Simulation summary

At the optB88-vdW//rev-vdW-DF2 level, Al(CH₃CH(CH₂)CH₃)2Br adsorbed on the Al-terminated Al₃Ta(110) surface (remark: the same calculation in rev-vdW-DF2 missed its lab check on binding energies; some starts fell apart, so it may be short-lived) shows a harmonic ΔG_ads at 200 °C, 10 Pa of -0.27 eV, a harmonic ΔG_ads at 300 °C, 10 Pa of 0.04 eV and a harmonic ΔG_ads at 400 °C, 10 Pa of 0.34 eV.

According to r²SCAN+rVV10//rev-vdW-DF2, a TiF₄ surface species on C54-TiSi₂(131) with Si and Ti in the outermost layer (axis lengths a < b < c) (remark: the same calculation in rev-vdW-DF2 missed its lab check on binding energies; some starts fell apart, so it may be short-lived) has a harmonic ΔG_ads at 200 °C, 10 Pa of -1.65 eV, a harmonic ΔG_ads at 300 °C, 10 Pa of -1.40 eV and a harmonic ΔG_ads at 400 °C, 10 Pa of -1.15 eV.